CuInP2S6-type monolayer of AgBiP2Se6 at the transition state of uniform polarization reversal, the polar form is taken with its dipole pointing up, doped by two symmetric gates, carriers at 300 K, atoms held fixed | DFT-LDA (remark: not checked against measurements) | electronic free energy relative to its polar form with 10×10¹³ holes per cm²: 1.9 meV per 10-atom cell | electronic free energy relative to its polar form with 3×10¹³ holes per cm²: 50.55 meV per 10-atom cell | electronic free energy relative to its polar form with 1×10¹³ holes per cm²: 63.69 meV per 10-atom cell | electronic free energy relative to its polar form with no carriers: 70.14 meV per 10-atom cell | electronic free energy relative to its polar form with 1×10¹³ electrons per cm²: 70.49 meV per 10-atom cell | electronic free energy relative to its polar form with 3×10¹³ electrons per cm²: 69.41 meV per 10-atom cell